DFT results

When the (11-20) surface of NiCu5 (P-3m1) (7.5 Å film) is calculated with r2SCAN+rVV10, the net magnetization is 0.07 μ_B/atom. We ran HSE06 on Ba4InO(001) (I4_1/a) (13.5 Å film) and found that its E_vac − EF is 2.02 eV. When Fe substituting for Al in γ-TiAl (P4/mmm) (12.5% Fe) is calculated with r2SCAN, the spin polarisation in the vicinity of the Fermi level is -7.88 %, the total spin magnetic moment of the cell is 5.1 μB and the maximum spin magnetic moment on a single atom is 2.462 μB. We ran PBEsol on iron on the palladium site in TiPdNi4 (F-43m) (1 in 4) and found that its electronic density of states near the Fermi level (within about 0.4 eV) is 1.100 states/eV per atom, its spin polarisation in the vicinity of the Fermi level is -20.52 %, its total spin magnetic moment of the cell is 5.042 μB and its maximum spin magnetic moment on a single atom is 3.040 μB. We ran SCAN+rVV10 on Y2Se2Te(010) (Immm) (8.4 Å film) and found that its CBM depth below vacuum is 3.59 eV. When Mg8RuRh3Ir2Au2 (Pm) is calculated with PET-OMAD-S (machine-learned potential), the average volume per atom is 15.0 Å³/atom. When chlorine on the sulfur site (site 3 of 3) in wurtzstannite Cu2ZnSnS4 (1 in 16) is calculated with B3LYP, the computed occupied-unoccupied gap is 0.932 eV, the total spin magnetic moment of the cell is 1 μB and the maximum spin magnetic moment on a single atom is 0.180 μB. We ran r2SCAN+SOC on barium on the strontium site in Sr2MgPd3Ge4 (C222) (1 in 6) (remark: doubtful: it includes the strain energy of another functional's geometry) and found that its substitution energy E_sub is 0.19 eV. When neutral interstitial indium in Au3In4Sb2 (P3m1) (36-atom cell) is calculated with PBEsol, the electronic density of states near the Fermi level (within about 0.4 eV) is 0.350 states/eV per atom. We ran PBEsol on indium on the gallium site (site 2 of 3) in Ga2AlSb3 (Pmm2) (1 in 8) and found that its substitution energy E_sub is 0.18 eV. When Pd3In (Fmmm) is calculated with vdW-DF3-opt2, the electronic density of states near the Fermi level (within about 0.4 eV) is 0.569 states/eV per atom. We ran LAK on TaMo3W2Al2 (I4mm) (remark: doubtful: it includes the strain energy of another functional's geometry) and found that its E_mix (ref. Ta2WAl and Mo2WAl, both P4/mmm) is 25.67 meV atom⁻¹. When GdIr2Si2 (I4/mmm) is calculated with PBEsol (remark: not the ground state), the net magnetization is 1.41 μ_B/atom. When a neutral magnesium-on-copper antisite in MgYNiCu (F-43m) (32-atom cell) is calculated with PBEsol, the electronic density of states near the Fermi level (within about 0.4 eV) is 0.676 states/eV per atom. When lithium on the lead site in PbTi3O7 (P2_1/m) (1 in 4) is calculated with r2SCAN+rVV10 (remark: doubtful), the computed widest DOS gap near the Fermi level EF is 1.742 eV. When Nb3IrPt2(110) (P4/mmm) (4.0 Å film) is calculated with PBEsol, the electronic density of states near the Fermi level (within about 0.2 eV) is 1.169 states/eV per atom.